DFT results

[r2SCAN] MnPt₂Cu₅ (space group Pbam, No. 55): electric field gradient (EFG) Vzz at platinum nuclei = -1.55 ×10²¹ V/m², ηQ(Pt) = 0.16
[r2SCAN] Pt2InSn (space group P-6m2): electric field gradient (EFG) Vzz at platinum nuclei = -30.3 ×10²¹ V/m², ηQ(Pt) = 0.00
[r2SCAN] NiRh₂Ir₂ (space group Immm, No. 71): electric field gradient (EFG) Vzz at iridium nuclei = -6.73 ×10²¹ V/m², ηQ(Ir) = 0.51, modulus of the iridium nuclear quadrupole coupling e²Qq/h = 133 MHz, maximum iridium nuclear quadrupole resonance (NQR) frequency = 69.2 MHz
[r2SCAN] Ti₂VIr (space group P4/mmm, No. 123): electric field gradient (EFG) Vzz at iridium nuclei = -19.8 ×10²¹ V/m², ηQ(Ir) = 0.00, modulus of the iridium nuclear quadrupole coupling e²Qq/h = 390 MHz, maximum iridium nuclear quadrupole resonance (NQR) frequency = 195 MHz
[r2SCAN] LiAuAl (space group P6₃/mmc, No. 194): electric field gradient (EFG) Vzz at gold nuclei = 16.1 ×10²¹ V/m², ηQ(Au) = 0.00, modulus of the gold nuclear quadrupole coupling e²Qq/h = 213 MHz, maximum gold nuclear quadrupole resonance (NQR) frequency = 106 MHz
[r2SCAN] Cu₅Au₂ (space group C2/m, No. 12): electric field gradient (EFG) Vzz at gold nuclei = 3.28 ×10²¹ V/m², ηQ(Au) = 0.10, modulus of the gold nuclear quadrupole coupling e²Qq/h = 43.3 MHz, maximum gold nuclear quadrupole resonance (NQR) frequency = 21.7 MHz
[r²SCAN+rVV10] Ba₆AuBi₂I₃ (space group C2/m, No. 12): electric field gradient (EFG) Vzz at gold nuclei = 46.3 ×10²¹ V/m², ηQ(Au) = 0.13, modulus of the gold nuclear quadrupole coupling e²Qq/h = 613 MHz, maximum gold nuclear quadrupole resonance (NQR) frequency = 307 MHz
[r2SCAN] TaVIrPt (space group Pmmm, No. 47): electric field gradient (EFG) Vzz at platinum nuclei = -5.44 ×10²¹ V/m², ηQ(Pt) = 0.77
[r2SCAN] CaYSc (space group C2/m, No. 12): electric field gradient (EFG) Vzz at scandium nuclei = -2.11 ×10²¹ V/m², ηQ(Sc) = 0.72, modulus of the scandium nuclear quadrupole coupling e²Qq/h = 11.2 MHz, maximum scandium nuclear quadrupole resonance (NQR) frequency = 2.28 MHz
[r²SCAN+U] CaNiOs2O8 (space group Cmmm): electric field gradient (EFG) Vzz at osmium nuclei = 17.3 ×10²¹ V/m², ηQ(Os) = 0.19, modulus of the osmium nuclear quadrupole coupling e²Qq/h = 361 MHz, maximum osmium nuclear quadrupole resonance (NQR) frequency = 181 MHz
[r²SCAN+U] CoSc₂IrO₈ (space group Cmmm, No. 65): electric field gradient (EFG) Vzz at iridium nuclei = -16.2 ×10²¹ V/m², ηQ(Ir) = 0.48, modulus of the iridium nuclear quadrupole coupling e²Qq/h = 319 MHz, maximum iridium nuclear quadrupole resonance (NQR) frequency = 165 MHz
[r2SCAN] Li4RhOsO6 (space group C2): electric field gradient (EFG) Vzz at rhodium nuclei = -0.39 ×10²¹ V/m², ηQ(Rh) = 0.14, electric field gradient (EFG) Vzz at osmium nuclei = -2.54 ×10²¹ V/m², ηQ(Os) = 0.14, modulus of the osmium nuclear quadrupole coupling e²Qq/h = 52.8 MHz, maximum osmium nuclear quadrupole resonance (NQR) frequency = 26.5 MHz
[r2SCAN] YOsGeSi (space group P21/m): electric field gradient (EFG) Vzz at osmium nuclei = -13.2 ×10²¹ V/m², ηQ(Os) = 0.32, modulus of the osmium nuclear quadrupole coupling e²Qq/h = 274 MHz, maximum osmium nuclear quadrupole resonance (NQR) frequency = 139 MHz
[r²SCAN+rVV10] Ba₈Pd₃Au (space group R-3m, No. 166): electric field gradient (EFG) Vzz at gold nuclei = -6.19 ×10²¹ V/m², ηQ(Au) = 0.00
[r²SCAN+U+rVV10] Mn₅AuCl₁₂ (space group C2/m, No. 12): electric field gradient (EFG) Vzz at gold nuclei = 18.4 ×10²¹ V/m², ηQ(Au) = 0.01, modulus of the gold nuclear quadrupole coupling e²Qq/h = 244 MHz, maximum gold nuclear quadrupole resonance (NQR) frequency = 122 MHz
[r2SCAN] BaAlOsO₆ (space group P312, No. 149): electric field gradient (EFG) Vzz at osmium nuclei = -42.8 ×10²¹ V/m², ηQ(Os) = 0.04, modulus of the osmium nuclear quadrupole coupling e²Qq/h = 890 MHz, maximum osmium nuclear quadrupole resonance (NQR) frequency = 445 MHz
[r2SCAN] Ti₃Ta₃Pt₂ (space group R32, No. 155): electric field gradient (EFG) Vzz at platinum nuclei = -1.22 ×10²¹ V/m², ηQ(Pt) = 0.00
[r²SCAN+rVV10] Hg4TeSe2S (space group I-42m): electric field gradient (EFG) Vzz at mercury nuclei = -3.64 ×10²¹ V/m², ηQ(Hg) = 0.56, modulus of the mercury nuclear quadrupole coupling e²Qq/h = 34.1 MHz, maximum mercury nuclear quadrupole resonance (NQR) frequency = 17.9 MHz
[r2SCAN] Ti₃Ni₂Ir (space group Cmmm, No. 65): electric field gradient (EFG) Vzz at iridium nuclei = -11.2 ×10²¹ V/m², ηQ(Ir) = 0.70
[r2SCAN] Cs₂BaOs₃O₁₂ (space group R-3m, No. 166): electric field gradient (EFG) Vzz at osmium nuclei = -26.9 ×10²¹ V/m², ηQ(Os) = 0.33, modulus of the osmium nuclear quadrupole coupling e²Qq/h = 560 MHz, maximum osmium nuclear quadrupole resonance (NQR) frequency = 285 MHz
[r²SCAN+rVV10] CsHg2AuCl8 (space group P-1): electric field gradient (EFG) Vzz at mercury nuclei = -52.4 ×10²¹ V/m², ηQ(Hg) = 0.12
[r2SCAN] BaLaSn2 (space group Cmcm), 119Sn Mössbauer spectrum: electric field gradient (EFG) Vzz at tin nuclei = -16.7 ×10²¹ V/m²
[r²SCAN+rVV10] Hg₃InAsSCl₄ (space group P6₃mc, No. 186): electric field gradient (EFG) Vzz at mercury nuclei = -68.4 ×10²¹ V/m², ηQ(Hg) = 0.09, modulus of the mercury nuclear quadrupole coupling e²Qq/h = 640 MHz, maximum mercury nuclear quadrupole resonance (NQR) frequency = 321 MHz
[r2SCAN] CrIrPt₂ (space group P4mm, No. 99): electric field gradient (EFG) Vzz at iridium nuclei = 1.23 ×10²¹ V/m², ηQ(Ir) = 0.00
[r²SCAN+rVV10] AuTe2Se (space group C2/m): electric field gradient (EFG) Vzz at gold nuclei = 13.8 ×10²¹ V/m², ηQ(Au) = 0.51, modulus of the gold nuclear quadrupole coupling e²Qq/h = 183 MHz, maximum gold nuclear quadrupole resonance (NQR) frequency = 95.1 MHz
[r2SCAN] Ba₃Au₂Al₉ (space group Immm, No. 71): electric field gradient (EFG) Vzz at gold nuclei = 16.8 ×10²¹ V/m², ηQ(Au) = 0.26, modulus of the gold nuclear quadrupole coupling e²Qq/h = 222 MHz, maximum gold nuclear quadrupole resonance (NQR) frequency = 112 MHz
[r2SCAN] Hf2AuSb3 (space group P-4m2): electric field gradient (EFG) Vzz at hafnium nuclei = -1.31 ×10²¹ V/m², ηQ(Hf) = 0.70, modulus of the hafnium nuclear quadrupole coupling e²Qq/h = 107 MHz, maximum hafnium nuclear quadrupole resonance (NQR) frequency = 21.7 MHz, electric field gradient (EFG) Vzz at gold nuclei = 17.0 ×10²¹ V/m², ηQ(Au) = 0.00
[r2SCAN] Sc₃PtGa₂AlGe₂ (space group Amm2, No. 38): electric field gradient (EFG) Vzz at platinum nuclei = 3.43 ×10²¹ V/m², ηQ(Pt) = 0.67
[r2SCAN] LaPdPtSi (space group P4/nmm, No. 129): electric field gradient (EFG) Vzz at silicon nuclei = 0.16 ×10²¹ V/m²
[r²SCAN+rVV10] cesium tetrabromomercurate(II) (space group Pnma, No. 62): electric field gradient (EFG) Vzz at mercury nuclei = 6.47 ×10²¹ V/m², ηQ(Hg) = 0.85, modulus of the mercury nuclear quadrupole coupling e²Qq/h = 60.6 MHz, maximum mercury nuclear quadrupole resonance (NQR) frequency = 33.7 MHz
[r2SCAN] CaPdAuGa₂ (space group P4/nmm, No. 129): electric field gradient (EFG) Vzz at gold nuclei = -7.30 ×10²¹ V/m², ηQ(Au) = 0.00, modulus of the gold nuclear quadrupole coupling e²Qq/h = 96.6 MHz, maximum gold nuclear quadrupole resonance (NQR) frequency = 48.3 MHz
[r2SCAN] YRhAu₂ (space group P4/mmm, No. 123): electric field gradient (EFG) Vzz at gold nuclei = 12.7 ×10²¹ V/m², ηQ(Au) = 0.96